With one-shot HSE06 on r2SCAN+rVV10 orbitals and geometries, we obtain for a freestanding (100)-oriented HfO2 thin film 6 cation layers thick, cut from the ferroelectric orthorhombic Pca2_1 phase (polar axis: c, adsorbed HF: 2 per face, cell area: 25 Å²) (remark: this method missed its lab check; sensitive to the arrangement of H; the k-mesh can miss a band edge) an ionisation energy (from the bulk band edge, mean of both faces) of 8.34 eV.
Calculations on a freestanding (001)-oriented ZrO2 thin film 6 cation layers thick, cut from the ferroelectric orthorhombic Pca2_1 phase (ε_biaxial = -1.5%, bare slab, polar axis ∥ [001], +/− faces defined by as-cut P) with r2SCAN+rVV10 (remark: not checked against measurements; the film left that phase as it relaxed, and what it became depends on the search; the k-mesh can miss a band edge) yield an ionisation energy (polarization's positive face) of 7.59 eV, an ionisation energy (polarization's negative face) of 7.59 eV, an electron affinity (polarization's positive face) of 3.67 eV, an electron affinity (polarization's negative face) of 3.67 eV and a calculated band gap (counting any surface states) of 3.91 eV.
With r2SCAN+rVV10, we obtain for an isolated slab with 6 metal-atom layers built from bulk P21/c Hf0.5Zr0.5O2 in the (001) orientation (1 H2O adsorbed on each side of the slab per 27 Å² cell, alternating Hf and Zr cation planes) (remark: not checked against measurements; sensitive to the arrangement of H; the k-mesh can miss a band edge) an ionisation energy (face with the higher vacuum level) of 7.12 eV, an ionisation energy (face with the lower vacuum level) of 7.02 eV, an electron affinity (face with the higher vacuum level) of 2.73 eV, an electron affinity (face with the lower vacuum level) of 2.63 eV and a calculated band gap (counting any surface states) of 4.38 eV.